First-principles data

Compound, Symmetry, Functional, Remark, Energy of formation [eV/atom]
trigonal Al3B5N5As3, "P3m1, #156", r2SCAN+rVV10, -, -0.2
La2RhPt3Sn4, P-4m2, r²SCAN, -, -0.9
rhombohedral MgNiSn2O6 (magnesium nickel tin oxide), "R3, #146", PBEsol, -, -1.7
tetragonal CuV2Si2 (copper vanadium silicide), "P4/mbm, #127", LDA, doubtful: it includes the strain energy of another functional's geometry, -0.3
CsKNa2Hg4P4, I4mm, WC, doubtful: it includes the strain energy of another functional's geometry, -0.3
hexagonal Ti6PdSe2 (titanium palladium selenide), "P-62m, #189", HSE06, -, -0.7
Ba6MgAg, I4/mmm, PBEsol, -, 0.0
trigonal Hf2SnS5Se, "P3m1, #156", rev-vdW-DF2, -, -1.3